Calculations on N substituting for O (site 8 of 8) in Al2TaNbO8 in Cm (6.25% N) with r²SCAN yield a net spin magnetisation per cell of 1 Bohr magnetons and a maximum local spin moment of 0.586 Bohr magnetons. Calculations on hexagonal TaMnGe in P6̄2m, no. 189 with GGA-PBEsol yield a unit cell dimension a of 6.414 Å and a unit cell dimension c of 3.530 Å. Calculations on substitutional Ge on the Sb site (GeSb) (site 5 of 5) in monoclinic Ga₇As₂Sb₅ in Cm, no. 8 (1 of 15 replaced) with HSE (remark: doubtful: it includes the strain energy of another functional's geometry) yield an energy of substitution of 0.81 eV. With HSE, we obtain for the rhombohedral MgLu₂TiO₆ (112̄0) surface in R3̄, no. 148 (5.4 Å thick layer) an electron affinity of 2.15 eV. Calculations on the tetragonal Np₂Se₅ (001) surface in P4₂/nmc, no. 137 (5.2 Å thick layer) with optB86b-vdW+SOC yield an E_vac − E_F of 4.44 eV. With GW (G0W0@r2SCAN), we obtain for Pb4MgTe2SSe2 in I4mm a theoretical band gap of 0.87 eV. Calculations on the rhombohedral Mg₅Zn (101̄0) surface in R32, no. 155 (6.2 Å thick layer) with HSE yield a theoretical band gap of 0.00 eV. With HSE, we obtain for substitutional Au on the Rh site (AuRh) (next to 8 Mg and 4 Rh) in tetragonal Mg₂WRh₃ in P4/mmm, no. 123 (1 of 12 replaced) an energy of substitution of -0.16 eV. Calculations on a neutral Zn vacancy (VZn) in tetragonal Ti₂Rh₉Zn in P4/mmm, no. 123 (48-atom cell, chemical potentials of the pure elements) with r²SCAN yield an E_form of 2.45 eV. With LDA, we obtain for a two-dimensional (2D) nanosheet of ditungsten trinitride an average DOS within approximately ±0.4 eV of the Fermi level of 0.417 states/eV per atom. With r2SCAN-L, we obtain for Hf substituting for Ti in ZrTiPd in I4mm (1 in 9) (remark: doubtful: it includes the strain energy of another functional's geometry) an energy of substitution of -0.10 eV. Calculations on Ta substituting for Zr in SrZrO3 in Pnma (1 in 8) with r2SCAN+D3(BJ) (remark: doubtful) yield a net spin magnetisation per cell of 0.259 Bohr magnetons and a maximum local spin moment of 0.052 Bohr magnetons. Calculations on neutral interstitial C (Cᵢ) in cubic ZrCd₃ in Pm3̄m, no. 221 (cadmium-rich, 32 atoms/cell) with LDA (remark: doubtful: it includes the strain energy of another functional's geometry) yield an E_form of 0.47 eV. Calculations on substitutional Lu on the La site (LuLa) in orthorhombic LaTa₂N₄ in Cmcm, no. 63 (1 of 6 replaced) with r²SCAN yield an energy of substitution of -0.32 eV. Calculations on hexagonal Zr₃Ru₃Ge₂Si in P6̄2m, no. 189 with r2SCAN+SOC yield an enthalpy of formation of -0.94 eV atom⁻¹. With HSE, we obtain for the orthorhombic PbCd₃Se₂Te₂ (010) surface in Amm2, no. 38 (15.1 Å thick layer) a mean nearest-neighbour distance of 2.728 Å, a distance between the top and bottom atomic planes of the slab of 14.55 Å and a shortest interatomic distance of 2.607 Å.